PBEsol gives a 4-atom Cu cluster on Si(100)-(2×1):Cl with one Cl on each dimer atom (lowest-energy isomer identified, without surface reaction) (remark: the same calculation in r2SCAN+rVV10 missed its lab check; an atom lies within the surface; rests on an intact structure that is metastable against reacting with the surface) a reaction energy for dissociation into adsorbed fragments of 2 and 2 atoms of 0.84 eV.